Formula & System & Theory & Remark & Ionisation energy from the bulk band edge (mean of both faces) [eV] \\
\hline
vacuum-separated Hf0.5Zr0.5O2 (110) slab containing 8 cation planes and constructed from the non-centrosymmetric orthorhombic structure (space group Pca2_1) & polar axis c, Hf and Zr in alternate planes, with 1 × (O added as a peroxide) on each face per 37 Å² cell & HSE06 on r2SCAN+rVV10 geometries & this method missed its lab check; the k-mesh can miss a band edge & 8.15 \\